DFT-r2SCAN gives Ti2PtNiGe2 (R3m) a mean electron effective mass of 2.48 electron masses.

r²SCAN+D3(BJ)-ATM predicts that ZnCdGeSe4 (I-4) (remark: doubtful: it includes the strain energy of another functional's geometry) has an energy of mixing from Cd2GeSe4 and Zn2GeSe4 in the I-42m structure of 1.196 meV/atom.

DFT-PBEsol predicts that BeAg2PbSe4 (I-4) (on the lattice of BeAg2GeSe4) has a calculated band gap of 0.00 eV.

DFT-r2SCAN gives HfZrCr4 (F-43m) a density of states within about 0.4 eV of the Fermi level of 0.710 states/eV per atom.